GGA-PBE predicts that an orthorhombic PbPdSr4(100) slab (#31) (thickness t = 5.3 Å) has a vacuum work function of 2.28 eV.
GGA-PBEsol predicts that tetragonal InSc2YN4 (#119) has an electron effective mass of 0.28 mₑ.
PET-OMAD-S (machine-learned potential) gives a trigonal Mg2SrN2(11-20) slab (#164) (thickness t = 5.5 Å) a surface energy σ of 1.47 J/m².
PBE+D3(BJ) predicts that monoclinic Ga3In3Se4Te2 (#8) has an E_f of -0.44 eV per atom.